Simulation summary

Compound, Theory, Shortest interfacial contact distance [Å], Potential step due to the interface dipole [eV]
cubic ZrC(100) on top of orthorhombic Bi2Al4O9(010), r²SCAN+rVV10, 2.28, 0.332